First-principles data

hcp CrH by r²SCAN => Poisson's ratio of a randomly oriented polycrystal 0.0930